According to PET-OMat-S (machine-learned potential), Hf2WCo3AlGe2 (Pm, No. 6) has an isotropic shear modulus μ (Hill approximation) of 76.97 GPa, a modulus of elasticity (Hill average) of 201.3 GPa, a polycrystalline Poisson's ratio ν (Hill average) of 0.308, a polycrystalline P-wave velocity of 4.976 km/s, an aggregate shear-wave velocity V_S of 2.623 km/s and a Debye characteristic temperature from elastic data of 356.6 K.
According to TASK, HgSnS2 (Amm2, No. 38) (keeping the PbSnS2 lattice) has a computed bandgap of 0.00 eV.
According to r²SCAN, K2Mg2SbBi (P4mm, No. 99) has a K_0 of 24 GPa.
According to r²SCAN, VPd5Te (P4/mmm, No. 123) (under uniaxial strain of +1.5% in the [001] direction, other dimensions fixed) has a near-Fermi-level density of states (DOS, window half-width ≈ 0.4 eV) of 0.728 states/eV per atom and a largest single-site spin moment (m_max) of 1.893 μ_B.
According to HSE, RbRaF6 (P-3, No. 147) (remark: doubtful: it includes the strain energy of another functional's geometry) has a ΔH_f of -1.88 eV per atom.
At the GGA-PBEsol level, Mg3Cd2ZnSe6 (P-4m2, No. 115) shows a volume per atom of 26.1 Å^3/atom.
At the GGA-PBEsol level, ZrRh6Au2 (Immm, No. 71) shows a volume per atom of 15.0 Å^3/atom.
According to r²SCAN, V2MoO8 (Cmm2, No. 35) (under uniaxial strain of +1.5% in the [100] direction, other dimensions fixed) has an electron band mass of 0.99 mₑ.
According to DFT-LDA, Zr2NbSb (Ama2, No. 40) has a near-Fermi-level density of states (DOS, window half-width ≈ 0.2 eV) of 1.362 states/eV per atom.
According to HSE, Mg2ZnSn3O6 (Cm, No. 8) has a volume per atom of 16.6 Å^3/atom.
According to GGA-PBEsol, MgGe2O5 (P-1, No. 2) has a lowest zone-center optical phonon frequency (negative if imaginary) of 133.4 1/cm, an orientationally averaged electronic relative permittivity ε_r,∞ of 3.849 and a n_avg (long-wavelength limit, mean over directions) of 1.962.
According to PET-OMat-S (machine-learned potential), gallium orthotantalate (C2/m, No. 12) has a K_0 of 173 GPa.
At the r²SCAN level, CrCu2Pd (Fm-3m, No. 225) (remark: not the ground state) shows a near-Fermi-level density of states (DOS, window half-width ≈ 0.2 eV) of 0.607 states/eV per atom, an average v_F of 3.884 10⁵ m/s, a spin polarisation of the electronic states near the Fermi level of 43.46 %, an isotropic shear modulus μ (Hill approximation) of 33.83 GPa, a modulus of elasticity (Hill average) of 94.06 GPa and an elastic stiffness constant C11 of 147.1 GPa.
At the HSE level, Mg3PbZn2S6 (P1) (on the lattice of Mg3HgZn2S6) shows a computed bandgap of 2.45 eV.
According to GGA-PBEsol, Ga2TeS (P4/mmm, No. 123) has a ΔH_f of -0.26 eV per atom.
At the r²SCAN level, V2CoNi3 (P4/mmm, No. 123) shows a near-Fermi-level density of states (DOS, window half-width ≈ 0.2 eV) of 0.804 states/eV per atom, a spin polarisation of the electronic states near the Fermi level of -18.56 %, an isotropic shear modulus μ (Hill approximation) of 76.75 GPa, a modulus of elasticity (Hill average) of 204.9 GPa, an elastic stiffness constant C11 of 385.3 GPa and an elastic stiffness constant C12 of 37.39 GPa.
According to SCAN+rVV10, LaFCl2 (R3m, No. 160) has a ΔH_f of -3.41 eV per atom.
At the HSE level, Ca2Nb2O7 (C2/m) shows a computed smallest direct gap of 5.882 eV.
According to AM05, HfMoCN (R3m, No. 160) has a near-Fermi-level density of states (DOS, window half-width ≈ 0.2 eV) of 0.367 states/eV per atom and an average v_F of 5.396 10⁵ m/s.
According to sX-LDA, arsenious sulfide (P-1, No. 2) (+1.5% uniaxial strain parallel to [010]) has a computed smallest direct gap of 2.669 eV. In experiments on unstrained As2S3 (phase not stated), the smallest direct gap is 2.9 eV (single crystal, 10 K, strong direct-transition edge, optical absorption).
At the BEEF-vdW level, C16H22Br6F2N2Sn (P-1, No. 2) shows a ΔH_f of -0.34 eV per atom.
According to r²SCAN, TaTi3C2Si2 (Pmm2, No. 25) (under 6 GPa) has a longest Si bond length in the first coordination shell of 3.044 angstrom and a (V − V_0)/V_0 of -3.372 %.
At the r²SCAN level, Ta3Sb4 (I4/mmm, No. 139) (keeping the Zr3Sb4 lattice) shows a near-Fermi-level density of states (DOS, window half-width ≈ 0.2 eV) of 0.563 states/eV per atom.
At the r²SCAN level, Cu7Sn3 (C2/m, No. 12) (+3% uniaxial strain parallel to [001]) shows a lattice constant a of 14.05 angstrom, a b-axis length of 3.874 angstrom, a unit cell dimension c of 5.609 angstrom, a density of 8.947 g cm⁻³, a mean NN distance of 2.648 angstrom and a minimum first-shell distance around Sn of 2.655 angstrom.
According to GGA-PBEsol, Ni5Ge (C2/m, No. 12) has a ΔH_f of -0.20 eV per atom.
At the HSE level, Li2GeCl4 (I4/mmm, No. 139) (remark: doubtful: it includes the strain energy of another functional's geometry) shows a ΔH_f of -1.20 eV per atom.
According to r²SCAN, InAl2P2As (P3m1) (on the lattice of GaAl2P2As) has a computed bandgap of 0.95 eV.
According to LDA (VWN), RuNi3 (Pm-3m, No. 221) (remark: doubtful) has an average v_F of 2.401 10⁵ m/s.
According to r²SCAN, rhenium triboride (R-3m, No. 166) has a volume per atom of 9.1 Å^3/atom.
According to r²SCAN, Hf5Se4 (I4/m, No. 87) has a lattice constant a of 10.41 angstrom, a unit cell dimension c of 3.516 angstrom, a density of 10.53 g cm⁻³ and a mean NN distance of 2.754 angstrom.
At the r²SCAN level, BaSrYFeO6 (F-43m) shows a volume per atom of 13.4 Å^3/atom.
At the vdW-DF3-opt2 level, WInO4 (Cmmm) shows a computed bandgap of 0.00 eV.